{"compound": "ordered Hf0.75Zr0.25PdCuIn", "space_group": "P-43m, no. 215", "method": "PBEsol", "ΔEf [eV/atom]": -0.48}
{"compound": "Mg2ScPd2", "space_group": "P-3m1, no. 164", "method": "r2SCAN", "ΔEf [eV/atom]": -0.63}
{"compound": "Ba6Os2N6O", "space_group": "R-3, no. 148", "method": "SevenNet-0 (machine-learned potential)", "ΔEf [eV/atom]": -0.83}
{"compound": "Pt8Sb", "space_group": "I4/mmm, no. 139", "method": "SevenNet-0 (machine-learned potential)", "ΔEf [eV/atom]": -0.08}
{"compound": "SnGe", "space_group": "P63mc", "method": "LDA", "remark": "doubtful: it includes the strain energy of another functional's geometry", "ΔEf [eV/atom]": 0.05}
{"compound": "ordered Cd0.6Zn0.4Te0.8Se0.2", "space_group": "Cm, no. 8", "method": "r2SCAN+D3(BJ)-ATM", "ΔEf [eV/atom]": -0.56}
{"compound": "SrNiO3", "space_group": "P63mc", "method": "r2SCAN", "ΔEf [eV/atom]": -1.94}
{"compound": "ordered Cd0.5Zn0.5S", "space_group": "I-42d, no. 122", "method": "PBEsol", "ΔEf [eV/atom]": -0.72}
{"compound": "Ba3La3YO9", "space_group": "R3, no. 146", "method": "AM05", "remark": "doubtful: it includes the strain energy of another functional's geometry", "ΔEf [eV/atom]": -3.16}
{"compound": "Ni4S", "space_group": "P-421c, no. 114", "method": "MS1", "remark": "doubtful: it includes the strain energy of another functional's geometry", "ΔEf [eV/atom]": -0.01}
{"compound": "Ga5Sb2AsSe3", "space_group": "Pmm2", "method": "LDA", "remark": "doubtful: it includes the strain energy of another functional's geometry", "ΔEf [eV/atom]": -0.31}
{"compound": "Mg2CdO3", "space_group": "C2/c, no. 15", "method": "MACE-MPA-0 (machine-learned potential)", "ΔEf [eV/atom]": -2.20}
{"compound": "Sr2Si2S5O", "space_group": "I4/mmm, no. 139", "method": "SevenNet-l3i5 (machine-learned potential)", "ΔEf [eV/atom]": -1.15}
{"compound": "SrRh2As2", "space_group": "P21/c", "method": "r2SCAN", "ΔEf [eV/atom]": -0.90}
{"compound": "ordered Cd0.2Zn0.8Se0.3S0.5Te0.2", "space_group": "C2, no. 5", "method": "SevenNet-l3i5 (machine-learned potential)", "ΔEf [eV/atom]": -0.66}
{"compound": "Hf2Zr2C2SO", "space_group": "P2/m, no. 10", "method": "SevenNet-l3i5 (machine-learned potential)", "ΔEf [eV/atom]": -1.53}